Ag3WO3F3 in #146 by GGA-PBEsol => orientationally averaged effective hole mass (harmonic average) 1.748 m_0, C11 64.07 GPa, C12 63.41 GPa, C13 3.59 GPa, C33 29.28 GPa
K5AuO2Te in #123 by r²SCAN => orientationally averaged effective hole mass (harmonic average) 2.067 m_0
CsVOBr4 in #5 by mBEEF (remark: doubtful) => orientationally averaged effective hole mass (harmonic average) 3.775 m_0
Cs2SrOsO6 in Fm-3m by r2SCAN+D3(BJ) (remark: doubtful) => orientationally averaged effective hole mass (harmonic average) 3.877 m_0
NbVO5 in #31 by GGA-PBEsol => orientationally averaged effective hole mass (harmonic average) 2.166 m_0
Cd5SeTe4 in Imm2 by GGA-PBEsol => orientationally averaged effective hole mass (harmonic average) 0.140 m_0, GH 14.35 GPa, Hill-averaged Young's modulus 38.75 GPa, polycrystalline Poisson's ratio ν (Hill average) 0.350, aggregate compressional wave velocity VP 3.269 km s⁻¹
Na4HClBr2 in #10 by SOGGA => orientationally averaged effective hole mass (harmonic average) 2.000 m_0
ordered AuAlSe1.5Te0.5 in #5 by OFR2 (remark: doubtful) => orientationally averaged effective hole mass (harmonic average) 0.648 m_0
GaAlBAs3 in #20 by GGA-PBEsol => orientationally averaged effective hole mass (harmonic average) 0.208 m_0, GH 55.90 GPa, Hill-averaged Young's modulus 138.0 GPa, polycrystalline Poisson's ratio ν (Hill average) 0.234, Vickers hardness HV from an empirical formula 8.441 GPa
BaMg5P4 in #164 by optB88-vdW => orientationally averaged effective hole mass (harmonic average) 0.294 m_0, GH 33.22 GPa, Hill-averaged Young's modulus 83.81 GPa, C11 104.0 GPa, C12 45.53 GPa
ordered AlAs0.25Sb0.75 in #121 by LDA => orientationally averaged effective hole mass (harmonic average) 0.196 m_0, largest normal-mode wavenumber at the simulation cell's Brillouin-zone center 357.1 cm-1
ScGaAlN3 in #44 by r²SCAN => orientationally averaged effective hole mass (harmonic average) 0.516 m_0
CsBeBrCl2 in #9 by PBEsol+D3(BJ) (remark: doubtful) => orientationally averaged effective hole mass (harmonic average) 2.409 m_0
Sn3S2Se4 in #8 by TASK => orientationally averaged effective hole mass (harmonic average) 0.512 m_0
BaPBiO6 in #149 by r2SCAN+D3(BJ)-ATM (remark: doubtful) => orientationally averaged effective hole mass (harmonic average) 4.919 m_0
SrO3 in #41 by GGA-PBEsol => orientationally averaged effective hole mass (harmonic average) 2.029 m_0, GH 18.01 GPa, Hill-averaged Young's modulus 49.33 GPa, polycrystalline Poisson's ratio ν (Hill average) 0.370, aggregate compressional wave velocity VP 4.663 km s⁻¹
ordered BaScAgS2Te0.5Se0.5 in #38 by LDA (remark: doubtful) => orientationally averaged effective hole mass (harmonic average) 0.591 m_0
ordered KSi0.5Ge0.5H3 in #6 by r²SCAN => orientationally averaged effective hole mass (harmonic average) 1.227 m_0
CaMgSe2 in #160 by LDA => orientationally averaged effective hole mass (harmonic average) 0.354 m_0, energy per atom referenced to the R-3m structure 72.27 meV per atom
Cs2RbPF6 in #225 by GGA-PBEsol => orientationally averaged effective hole mass (harmonic average) 1.593 m_0, GH 11.77 GPa, Hill-averaged Young's modulus 31.68 GPa, C11 65.81 GPa, C12 18.52 GPa
AgPO3 (silver metaphosphate) in #12 by BEEF-vdW => orientationally averaged effective hole mass (harmonic average) 1.160 m_0
MgHg3Zn2S2Se4 in #1 by LDA (remark: doubtful: the gap is so narrow that the bands may be inverted) => orientationally averaged effective hole mass (harmonic average) 0.103 m_0
ordered CdSi0.5Ge0.5P0.5As1.5 in #1 by r2SCAN+D3(BJ)-ATM => orientationally averaged effective hole mass (harmonic average) 0.157 m_0
Be2HgZnS4 in P3m1 by MGGAC => orientationally averaged effective hole mass (harmonic average) 0.672 m_0
CaB2SiO6 in #148 by LDA => orientationally averaged effective hole mass (harmonic average) 2.534 m_0
Ba8P4SO in #12 by HISS+SOC => orientationally averaged effective hole mass (harmonic average) 0.771 m_0, largest normal-mode wavenumber at the simulation cell's Brillouin-zone center 356.7 cm-1
ordered Mg0.2Cd0.8S0.4Se0.6 in #44 by GGA-PBEsol => orientationally averaged effective hole mass (harmonic average) 0.276 m_0
Cs2TiSe3 in #63 by GGA-PBEsol (remark: doubtful) => orientationally averaged effective hole mass (harmonic average) 0.420 m_0
Ba2Mg3O5 in #71 by r²SCAN => orientationally averaged effective hole mass (harmonic average) 0.933 m_0, largest normal-mode wavenumber at the simulation cell's Brillouin-zone center 550.8 cm-1
Ba2ScBiO6 in #225 by HSE (remark: doubtful) => orientationally averaged effective hole mass (harmonic average) 1.142 m_0
C2BiO3 in #12 by rVV10 => orientationally averaged effective hole mass (harmonic average) 0.683 m_0, GH 19.03 GPa, Hill-averaged Young's modulus 50.06 GPa, polycrystalline Poisson's ratio ν (Hill average) 0.315
AlAsO4 in F-43m by HSE (remark: doubtful) => orientationally averaged effective hole mass (harmonic average) 1.727 m_0